compound; space group; case; method; calculated minimum direct band gap [eV]; observed
ZnAs2; P43212; (001) surface, 14.5 Å film; DFT-HSE06; 2.192; bulk ZnAs2 (P21/c): band gap 0.92 eV